harmonic transition-state theory on optB88-vdW//rev-vdW-DF2 predicts that CH3CCCHCCHCH* → CHCHCCHC* + CH3C* on Co/Si-terminated CoSi2(110) (remark: the same calculation in rev-vdW-DF2 missed its lab check on barriers) has a base-10 logarithm of the forward reaction rate constant in s⁻¹ at 200 °C of 0.6, a base-10 logarithm of the forward reaction rate constant in s⁻¹ at 300 °C of 2.6, a base-10 logarithm of the forward reaction rate constant in s⁻¹ at 400 °C of 4.0 and a log₁₀(k_−1/s⁻¹), reverse step, per site with θ = 1 for each reacting adsorbate, T = 300 °C of 3.5.

harmonic transition-state theory on optB88-vdW//rev-vdW-DF2 gives SiH3CH3* → CH3* + SiH3* on Cl-precovered, Si-terminated NiSi2(111) (9.5 Cl/nm²) (in-plane cell area 1.15 nm²) (remark: the same calculation in rev-vdW-DF2 missed its lab check on clean surfaces' barriers; the surface itself rearranges; the barrier may be too high, as the path starts above the reactants' lowest state; the layer rearranges into a higher form than its reference, and a lower one may exist) a base-10 logarithm of the forward reaction rate constant in s⁻¹ at 200 °C of -21.4, a base-10 logarithm of the forward reaction rate constant in s⁻¹ at 300 °C of -15.8 and a base-10 logarithm of the forward reaction rate constant in s⁻¹ at 400 °C of -11.9.

harmonic transition-state theory on rev-vdW-DF2 predicts that CHOH* → CH* + OH* on Al/Ru-terminated RuAl(110) (remark: this method missed its lab check on barriers) has a base-10 logarithm of the forward reaction rate constant in s⁻¹ at 200 °C of 12.9, a base-10 logarithm of the forward reaction rate constant in s⁻¹ at 300 °C of 12.9, a base-10 logarithm of the forward reaction rate constant in s⁻¹ at 400 °C of 13.0 and a log₁₀(k_−1/s⁻¹), reverse step, per site with θ = 1 for each reacting adsorbate, T = 300 °C of 1.9.

harmonic transition-state theory on r2SCAN+rVV10//rev-vdW-DF2 gives the reaction Si2H6* → 2 SiH3* on Si-terminated tetragonal MoSi2(112) precovered with 3.6 (Cp) per nm² (1.65 nm² cell) (remark: the same calculation in rev-vdW-DF2 missed its lab check on clean surfaces' barriers; the barrier may be too high, as the path starts above the reactants' lowest state; the layer rearranges into a higher form than its reference, and a lower one may exist; the search may have missed a lower arrangement of the layer) a base-10 logarithm of the forward reaction rate constant in s⁻¹ at 200 °C of -5.3, a base-10 logarithm of the forward reaction rate constant in s⁻¹ at 300 °C of -2.4, a base-10 logarithm of the forward reaction rate constant in s⁻¹ at 400 °C of -0.4 and a base-10 logarithm of the reaction probability per incident gas molecule at 300 °C, if not blocked by the layer of -15.1.

harmonic transition-state theory on optB88-vdW//rev-vdW-DF2 gives the reaction Ru(C2H5)Cp(CO)2* → RuCp(CO)2* + C2H5* on Ru(10-15) precovered with 1.8 (Cp) per nm² (in-plane cell area 1.69 nm²) (remark: the same calculation in rev-vdW-DF2 missed its lab check on clean surfaces' barriers; the barrier may be far too high, as the path may not begin at the reactant's lowest pose; may be too fast, as any rise to the separated fragments isn't counted) a base-10 logarithm of the forward reaction rate constant in s⁻¹ at 200 °C of 1.9, a base-10 logarithm of the forward reaction rate constant in s⁻¹ at 300 °C of 3.8, a base-10 logarithm of the forward reaction rate constant in s⁻¹ at 400 °C of 5.2 and a base-10 logarithm of the reaction probability per incident gas molecule at 300 °C, if not blocked by the layer of 0.0.

harmonic transition-state theory on RPBE//rev-vdW-DF2 predicts that the reaction MoOCl3* + H* → MoOCl2* + HCl* on Mo(110) precovered with 10.7 H per nm² (in-plane cell area 1.12 nm²) (remark: it may split as it lands; the barrier may be too high, as the path starts above the reactants' lowest state; the path's real top is probably higher; only an estimate, as no saddle converged; may be too fast, as any rise to the separated fragments isn't counted) has a log10 of the forward rate constant in site⁻¹ s⁻¹ at 200 °C and unit coverages of -1.7, a log10 of the forward rate constant in site⁻¹ s⁻¹ at 300 °C and unit coverages of 1.4 and a log10 of the forward rate constant in site⁻¹ s⁻¹ at 400 °C and unit coverages of 3.6.

harmonic transition-state theory on r2SCAN+rVV10//rev-vdW-DF2 gives the surface step CH2C(O)O* + O* → CHC(O)O* + OH* on the (111) face of platinum (remark: the same calculation in rev-vdW-DF2 missed its lab check on barriers) a log10 of the forward rate constant in site⁻¹ s⁻¹ at 200 °C and unit coverages of -2.3, a log10 of the forward rate constant in site⁻¹ s⁻¹ at 300 °C and unit coverages of 0.5, a log10 of the forward rate constant in site⁻¹ s⁻¹ at 400 °C and unit coverages of 2.4 and a log₁₀(k_−1/s⁻¹), reverse step, per site with θ = 1 for each reacting adsorbate, T = 300 °C of 1.3.

harmonic transition-state theory on rev-vdW-DF2 gives TiCl4* → TiCl3* + Cl* on Si-terminated C54-TiSi2(111) with 5.9 I/nm² preadsorbed (in-plane cell area 1.36 nm²) (remark: this method missed its lab check on clean surfaces' barriers; the layer has a lower arrangement that the search missed; only an estimate, as no saddle converged; may be too fast, as any rise to the separated fragments isn't counted) a base-10 logarithm of the forward reaction rate constant in s⁻¹ at 200 °C of 5.8, a base-10 logarithm of the forward reaction rate constant in s⁻¹ at 300 °C of 6.8 and a base-10 logarithm of the forward reaction rate constant in s⁻¹ at 400 °C of 7.5.